Simulation summary

Within DFT (PBEsol), PtNi3Ge2 (platinum nickel germanide) (P4mm, No. 99) is found to have a lowest optical phonon at the zone centre (negative if imaginary) of 76.39 cm⁻¹. Within optB86b-vdW, InB4PSb4 (I-4) (remark: doubtful: it includes the strain energy of another functional's geometry) is found to have an energy of formation of 0.34 eV/atom. Cs2LiAuF6 (cesium lithium gold fluoride) (I4/mmm, No. 139) (+2.25% shear strain between [110] and [001]) was studied in r2SCAN meta-GGA (remark: doubtful: two programs disagree under PBEsol), where its theoretical band gap equals 2.21 eV. Within DFT (PBEsol), Zr2PtH2 (zirconium platinum hydride) (I4/mmm, No. 139) is found to have a volume of 12.7 Å³/atom. Lu2Al2GaN5 (lutetium aluminum gallium nitride) (R-3m, No. 166) was studied in r2SCAN meta-GGA, where its lowest optical phonon at the zone centre (negative if imaginary) equals 60.81 cm⁻¹, its mean electronic relative permittivity equals 7.062, its long-wavelength refractive index (mean over directions) equals 2.657 and its birefringence (extraordinary less ordinary index) equals -0.054. Within DFT (PBEsol), ordered InTe0.5S0.5 (Pmn2_1, No. 31) (remark: doubtful: it relaxed to a cell whose proportions differ from the given one's by over 8%) is found to have a lowest optical phonon at the zone centre (negative if imaginary) of 32.48 cm⁻¹, a mean electronic relative permittivity of 14.90 and a long-wavelength refractive index (mean over directions) of 3.861. Zn7S3Te4 (Imm2, No. 44) (+1.5% shear strain between [001] and [100]) was studied in Stillinger-Weber (force field), where its lowest optical phonon at the zone centre (negative if imaginary) equals 44.33 cm⁻¹. Within SCAN+rVV10, Fe3Co2Pd (P2/m) is found to have a net moment of 2.15 μB/atom. Zn3Cd2In2S8 (F222) (-2.4% biaxial strain in the (001) plane) was studied in r2SCAN meta-GGA (remark: without LO-TO splitting), where its top optical phonon equals 341 cm-1. Within r2SCAN meta-GGA, LaNiGe2 (lanthanum nickel germanide) (R-3m, No. 166) is found to have a density of states within about 0.2 eV of the Fermi level of 0.330 states/eV per atom, a mean Fermi velocity of 5.704 10⁵ m/s, a Drude plasma energy (mean over directions) of 3.997 eV, a Drude plasma energy (in the basal plane) of 4.047 eV, a Drude plasma energy (along c) of 3.894 eV and a resistivity times mean free path, ρλ (mean over directions) of 19.47 10⁻¹⁶ Ω m². intermetallic Ta3Zr5 (P4/mmm, No. 123) was studied in AM05, where its theoretical band gap equals 0.00 eV. Within DFT (PBEsol), LuTaSe4 (lutetium tantalum selenide) (P2/c, No. 13) is found to have a bulk modulus of 69 GPa. In3BAs4 (Pmm2, No. 25) was studied in r2SCAN meta-GGA, where its density equals 5.613 g/cm³, its mean distance to the nearest neighbour equals 2.372 Å, its lattice constant a equals 4.049 Å, its lattice constant b equals 8.183 Å, its lattice constant c equals 5.847 Å and its mean distance from the B site to its 4 nearest neighbours equals 2.205 Å. Within HSE06 hybrid DFT, Sr2Ag2PAs (P-6m2, No. 187) (at 2 GPa) is found to have a lowest optical phonon at the zone centre (negative if imaginary) of 65.17 cm⁻¹. TiSnTe4 (titanium tin telluride) (P3m1, No. 156) was studied in rVV10, where its density of states within about 0.2 eV of the Fermi level equals 0.668 states/eV per atom. kesterite-type CZTS (+3% uniaxial strain along [001], other dimensions held) was studied in GW (G₀W₀@r2SCAN), where its theoretical smallest direct gap equals 0.767 eV. Within DFT (PBEsol), intermetallic NbPtIr4 (F-43m, No. 216) is found to have a volume of 15.5 Å³/atom. Within DFT (PBEsol), MgSc3Mn2 (P4/mmm) (on the lattice of MgSc3Ru2) is found to have a net moment of 0.52 μB/atom. Mo3WO12 (P1) (-3% biaxial strain in the (001) plane) was studied in r2SCAN+SOC, where its energy relative to the unstrained cell equals 7.729 meV/atom and its mean in-plane stress, positive in tension equals -3.518 GPa. Within rMS-RPBEl, Ti2Pt2Cu2InAl (P-4m2, No. 115) is found to have a density of states within about 0.2 eV of the Fermi level of 0.424 states/eV per atom. Al3In2P4Sb (P1) was studied in v2-sregTM, where its hole mass (harmonic mean over directions) equals 0.286 m_e. Fr2Cs2CuBr3 (Cmmm) was studied in DFT (PBEsol), where its hole mass (harmonic mean over directions) equals 1.500 m_e, its shear modulus (Hill average) equals 5.03 GPa, its Young's modulus (Hill average) equals 13.07 GPa, its highest zone-centre vibration of the computed cell equals 81.51 cm⁻¹, its energy of mixing from Fr4CuBr3 and Cs4CuBr3 in the Cmmm structure equals -0.741 meV/atom and its Poisson's ratio (Hill average) equals 0.299. Ga4AlN5 (I-4) was studied in PET-OMat-S+D3(BJ) (machine-learned potential), where its volume equals 11.3 Å³/atom. Mg2Zn5S5Te2 (R3m, No. 160) was studied in DFT (PBEsol), where its volume equals 22.6 Å³/atom.